Computed values

1. copper (#225), stretched along [100] with all other stress components relaxed to a constant 4 GPa hydrostatic pressure, stress and strain in excess of their hydrostatic values: r²SCAN (remark: not checked against measurements; in r2SCAN an instability sets in before the peak) ideal tensile strength (first peak of the true stress) 31.9 GPa, engineering tensile strain at the peak stress 37.5 %
2. silicon (#227), ordered alloy formed by replacing 1 out of every 16 Si atoms with Sb, cell formula Si15Sb, SG F-43m, charge 0, tensile axis [111], other σ_ij = 0: HSE06 on r2SCAN geometries (remark: not checked against measurements; a rough estimate, from a coarse k-mesh; earlier instabilities weren't tested) ideal tensile strength (estimated at r2SCAN's peak strain) 17.4 GPa
3. aluminum nitride (#186), ordered alloy formed by replacing 1 out of every 8 Al atoms with Ge, wurtzite, charge-neutral Al7GeN8 supercell, space group P3m1, uniaxial tension along [0001], other stress components relaxed: r²SCAN (remark: not checked against measurements; run without spin, though a magnetic state lies lower at the highest stress; earlier instabilities weren't tested) ideal tensile strength (first peak of the true stress) 31.1 GPa, engineering tensile strain at the peak stress 13.8 %, change in the ideal tensile strength from the pure host's -27.2 %
4. gallium nitride (#186), ordered alloy formed by replacing 1 out of every 8 Ga atoms with Fe, wurtzite, charge-neutral Ga7FeN8 supercell, space group P3m1, uniaxial tension along [0001], other stress components relaxed: RPBE (remark: not checked against measurements; earlier instabilities weren't tested) ideal tensile strength (first peak of the true stress) 26.0 GPa, engineering tensile strain at the peak stress 13.1 %, change in the ideal tensile strength from the pure host's -0.5 %
5. gallium arsenide (#216), ordered alloy formed by replacing 1 out of every 8 Ga atoms with B, cell formula Ga7BAs8, SG F-43m, charge 0, tensile axis [111], other σ_ij = 0: r²SCAN (remark: not checked against measurements; earlier instabilities weren't tested) ideal tensile strength (first peak of the true stress) 9.93 GPa, engineering tensile strain at the peak stress 8.8 %, change in the ideal tensile strength from the pure host's -24.5 %
6. Σ3 (111)[1-10] symmetric tilt grain boundary in bcc W, pulled perpendicular to the grain boundary at fixed cross-section and 0 K, 30-site bicrystal cell, 4.5 Å across at minimum, grains 14 Å thick, energy cutoff of 520 eV: RPBE (remark: not checked against measurements; usually a few % past an instability) ideal tensile strength (the highest normal stress) 42.2 GPa
7. Bi substituting for Al at the Σ7 (321)[-111] symmetric tilt grain boundary in fcc Al, bismuth at an areal density of one atom per 0.30 nm² of interface, tensile loading normal to the interface at 0 K, no transverse strain allowed, 52-site bicrystal with a minimum width of 4.9 Å and interfaces 14 Å apart: r²SCAN (remark: not checked against measurements; a rearranged structure's, as it gave way in part first, so it may depend much on the loading steps; usually a few % past an instability) ideal tensile strength (the highest normal stress) 5.9 GPa
8. Mo (Im-3m), under a constant hydrostatic pressure of 4 GPa, in tension along [111], other stresses relaxed, stress and strain counted from the hydrostatic state: GGA-PBEsol (remark: not checked against measurements) ideal tensile strength (first peak of the true stress) 33.7 GPa, engineering tensile strain at the peak stress 22.5 %